Formula	Space group	Functional	Mean distance between the sulfur site and the 4 closest atoms [Å]
ordered Cd0.8Hg0.2S	#8	PBEsol	2.531